crystal, symmetry, system, method, calculated energy gap [eV]
PtPdTe4, #14, uniaxially strained by -2.4% along [001], LDA, 0.00